Q: What does RPBE ΔSCF on r2SCAN+rVV10 geometries give for a surface Al atom (bonded to 6 Ru and 3 Al, and to O of the adsorbate; level with the adsorbate-free surface's top heavy atom; one of 2 alike) beside reacted SiMe3(OMe) (split into C3H9OSi (on Al and Ru) and CH3 (on Al and Ru)) on bare (110) face of RuAl (coverage 1.00 per nm²) (remark: its lab check passed, but had no case like this; its calibration, in a metal, may not carry over; other products may be lower)?
A: The Al 2p3/2 binding energy (referenced to the Fermi level, calibrated to one measured line) is 72.31 eV.

Q: What does PBEsol ΔSCF on r2SCAN+rVV10 geometries give for an Al atom (bonded to C and 2 Cl, and to Ni of the surface) of intact adsorbed AlMeCl2 on bare (110) face of NiAl (coverage 1.08 per nm²) (remark: its lab check passed, but had no case like this; its calibration, in a metal, may not carry over)?
A: The Al 2p3/2 binding energy (referenced to the Fermi level, calibrated to one measured line) is 73.25 eV.

Task: estimate the PBEsol ΔSCF on r2SCAN+rVV10 geometries result for a surface Al atom (bonded to 3 N, and to F of the adsorbate; 0.1 Å below the adsorbate-free surface's top heavy atom) beside intact adsorbed SF6 on bare (10-10) face of AlN (coverage 1.08 per nm²) (remark: its lab check passed, but had no case like this; its calibration, in a metal, may not carry over; at best metastable, as a reacted form is lower).
Answer: Al 2p3/2 binding energy (referenced to the vacuum level of the adsorbate-free surface, calibrated to one measured line) 78.33 eV

Task: estimate the r2SCAN ΔSCF on r2SCAN+rVV10 geometries result for a surface Al atom (bonded to 2 F and O, and to F of the adsorbate; 0.1 Å above the adsorbate-free surface's top heavy atom) beside reacted SiF4 (split into F3Si (on Al, F and O) and F (on Al)) on F-terminated amorphous Al2O3 (7.2 F nm⁻²) (coverage 0.90 per nm²) (remark: its lab check passed, but had no case like this; one small patch, and a learned potential made the glass; the surface is metastable, as it has a lower form; its calibration, in a metal, may not carry over; other products may be lower).
Answer: Al 2p3/2 binding energy (referenced to the vacuum level of the adsorbate-free surface, calibrated to one measured line) 81.07 eV

Q: What does PBEsol ΔSCF on r2SCAN+rVV10 geometries give for an Al atom (in CH3Al; bonded to C, and to 3 Ru of the surface) of reacted AlHMe2 (split into CH4Al (on Ru) and CH3 (on Ru)) on adsorbate-free Ru (0001) facet (coverage 0.99 per nm²) (remark: its lab check passed, but had no case like this; its calibration, in a metal, may not carry over; other products may be lower)?
A: The Al 2p3/2 binding energy (referenced to the Fermi level, calibrated to one measured line) is 72.28 eV.

Q: What does HSE06 ΔSCF on r2SCAN+rVV10 geometries give for an Al atom (in CH5AlN; bonded to N and C, and to 2 O of the surface) of the adsorbed product of the step O-AlMe2* + NH3 → O-AlMe(NH2)* + CH4 (earlier: AlMe3 monomer binds at O-H and loses Me as CH4) on α-cristobalite SiO2(101) with 4.9 Q³ silanols/nm² (coverage 0.61 per nm²) (remark: its lab check passed, but had no case like this; its calibration, in a metal, may not carry over; the product may have lower forms)?
A: The Al 2p3/2 binding energy (referenced to the vacuum level of the adsorbate-free surface, calibrated to one measured line) is 79.46 eV.

Task: estimate the RPBE ΔSCF on r2SCAN+rVV10 geometries result for an Al atom (in C4H13AlN; bonded to 2 H and N, and to 3 Cu of the surface) of reacted AlH3(NEtMe2) (split into C4H13AlN (on Cu) and H (on Cu)) on adsorbate-free Cu (111) facet (coverage 1.14 per nm²) (remark: its lab check passed, but had no case like this; its calibration, in a metal, may not carry over; other products may be lower).
Answer: Al 2p3/2 binding energy (referenced to the Fermi level, calibrated to one measured line) 73.04 eV

Q: What does RPBE ΔSCF on r2SCAN+rVV10 geometries give for an Al atom (bonded to 3 C) of gaseous triisobutylaluminium (Al(iBu)3) (isolated molecule) (remark: its lab check passed, but lacked some of these elements; its calibration, in a metal, may not carry over)?
A: The Al 2p3/2 CEBE (vs. vacuum, calibrated to one measured line) is 78.62 eV.

Q: What does r2SCAN ΔSCF on r2SCAN+rVV10 geometries give for a surface Al atom (bonded to 9 Al, and to O of the adsorbate; level with the adsorbate-free surface's top heavy atom; one of 3 alike) beside intact adsorbed OH on adsorbate-free Al (111) facet (coverage 0.91 per nm²) (remark: its lab check passed, but had no case like this)?
A: The Al 2p3/2 binding energy (referenced to the Fermi level, calibrated to one measured line) is 73.17 eV, the XPS chemical shift of Al 2p3/2 from the substrate component is 0.52 eV, the initial-state contribution to the Al 2p3/2 core-level shift relative to the substrate peak is 0.56 eV and the Al 2p3/2 XPS shift due to final-state effects, measured from the substrate's own peak is -0.04 eV.

Q: What does r2SCAN ΔSCF on r2SCAN+rVV10 geometries give for an Al atom (in C4H10AlO; bonded to O and C, and to 2 W of the surface) of reacted AlMe2(OiPr) (split into C4H10AlO (on W) and CH3 (on W)) on adsorbate-free W (110) facet (coverage 0.88 per nm²) (remark: its lab check passed, but had no case like this; its calibration, in a metal, may not carry over; other products may be lower)?
A: The Al 2p3/2 binding energy (referenced to the Fermi level, calibrated to one measured line) is 72.58 eV.

Q: What does PBEsol ΔSCF on r2SCAN+rVV10 geometries give for an Al atom (bonded to 3 Cl, and to N of the surface) of intact adsorbed AlCl3 on bare cubic TaN(100), distorted (coverage 0.65 per nm²) (remark: its lab check passed, but had no case like this; the thin slab distorts; the surface is metastable, as it has a lower form; the slab is probably too thin, so it may be 0.4 eV off; its calibration, in a metal, may not carry over)?
A: The Al 2p3/2 binding energy (referenced to the Fermi level, calibrated to one measured line) is 75.12 eV.